compound  space group  case  method  remark  magnetization M [μ_B/atom]
FeRu5Si4  P4/mmm, no. 123  -  optB88-vdW  not the ground state  0.37
Co3AuAl4  P3m1, no. 156  -  HSE06  -  0.66
orthorhombic MnCoSi  Pnma  -2% uniaxial strain along [010]  r²SCAN  -  1.30
MnPt2  I41/amd  -  PBEsol  -  0.00